[r2SCAN] Sc3Ru2In in P4/mmm, #123: magnetic moment = 0.00 μB/atom
[r2SCAN] K2TeSe2 in Cmc2_1, #36: magnetic moment = 0.00 μB/atom
[r2SCAN] NaSrTi2VSiO10 in C2, #5: magnetic moment = 0.00 μB/atom
[PBEsol] IrAl2Ge3 in I4cm, #108: magnetic moment = 0.00 μB/atom
[PBEsol] LaYAu in Pnma: magnetic moment = 0.00 μB/atom
[r2SCAN+rVV10] layered antiperovskite Li7O2Br3 in I4/mmm: magnetic moment = 0.00 μB/atom
[r2SCAN] CaTiGeO5 in Cc, #9: magnetic moment = 0.00 μB/atom
[r2SCAN] Hf2TaO2N3 in Cmcm, #63: magnetic moment = 0.00 μB/atom
[r2SCAN] Ba2Mg(BO3)2 in R-3m: magnetic moment = 0.00 μB/atom
[r2SCAN+rVV10] SnAs in F-43m, #216: magnetic moment = 0.00 μB/atom
[PBEsol] NaPbF3 in P6_322, #182: magnetic moment = 0.00 μB/atom
[r2SCAN] ScAuAl in P-62c, #190: magnetic moment = 0.00 μB/atom